Calculated properties

Crystal & System & Functional & Remark & Result \\
\hline
OH-terminated amorphous SiO$_2$ (4.1 OH nm⁻²) & C atom (in C2H8NOSi; bonded to 3 H and N; one of 2 alike) of the adsorbed product of the step O-SiH(NMe2)2* + H2O → O-SiH(NMe2)(OH)* + HNMe2 (earlier: SiH(NMe2)3 binds at O-H and loses NMe2 as HNMe2), coverage 0.69 per nm² & r2SCAN+rVV10 & one small patch, and a learned potential made the glass; the surface is metastable, as it has a lower form; the product may have lower forms & d$_{min}$(C–H) 1.09 Å; longest C–H bond length 1.10 Å; C–N bond length 1.45 Å; z − z(top heavy atom of the adsorbate-free surface) 1.8 Å \\
O(2×2)/Ru(0001) surface with hcp-site O at 1/4 ML coverage & C atom (bonded to 3 H and C; 1.6 Å above the adsorbate-free surface's top heavy atom) of intact adsorbed C2H6, coverage 0.99 per nm² & r2SCAN+rVV10 & - & d$_{min}$(C–H) 1.09 Å; longest C–H bond length 1.13 Å; d_C-C 1.52 Å \\